According to HSE06 ΔSCF on r2SCAN+rVV10 geometries, a surface O atom (bonded to Hf, and to W of the adsorbate; 2.6 Å below the adsorbate-free surface's top heavy atom) beside intact adsorbed WF6 on a-HfO2 with F coverage of 6.7 nm⁻² (coverage 0.84 × 10¹⁴ cm⁻²) (remark: its lab check passed, but had no case like this; one small patch, and a learned potential made the glass; the surface is metastable, as it has a lower form; a bond of the surface opens) has an EB(O 1s) (adsorbate-free surface E_vac = 0, calibrated to one experimental line) of 536.67 eV and an O 1s chemical shift referenced to the substrate's own O 1s line of 1.05 eV.
According to r2SCAN ΔSCF on r2SCAN+rVV10 geometries, a surface O atom (bonded to H and Si, and to Ga of the adsorbate; donating an H bond to O; 0.1 Å below the adsorbate-free surface's top heavy atom) beside the adsorbed product of the step O-GaEt2* + NH3 → O-GaEt(NH2)* + C2H6 (earlier: GaEt3 binds at O-H and loses Et as C2H6) on (101) face of alpha-cristobalite SiO2 carrying 4.9 hydroxyls per square nanometre as single silanols (coverage 0.61 × 10¹⁴ cm⁻²) (remark: its lab check passed, but had no case like this; the product may have lower forms) has an EB(O 1s) (adsorbate-free surface E_vac = 0, calibrated to one experimental line) of 539.31 eV, an O 1s chemical shift referenced to the substrate's own O 1s line of 1.34 eV, an initial-state component of the O 1s binding energy shift with respect to the substrate line of 1.27 eV and a screening component of the substrate-referenced oxygen 1s binding-energy shift of 0.07 eV.